At the r2SCAN+rVV10 level, CsThTe₂Br in P2₁/m shows a band centre from the valence band top (filled shells, Te 5s) of -9.70 eV, an electrons per atom (filled shells, Te 5p) of 4.6, a band centre from the valence band top (filled shells, Te 5p) of -1.20 eV, an electrons per atom (filled shells, Br 4p) of 5.4 and a band centre from the valence band top (filled shells, Br 4p) of -2.64 eV.
At the r2SCAN meta-GGA level, Ga₂Se₂S in Cc shows a band centre from the valence band top (filled shells, S 3p) of -3.55 eV.
At the r2SCAN+rVV10 level, BaUI₆ in Cc shows a band centre from the valence band top (filled shells, I 5p) of -1.88 eV.
At the r2SCAN meta-GGA level, La6Ti3S14 in P3 shows a band centre from the valence band top (filled shells, S 3p) of -3.54 eV.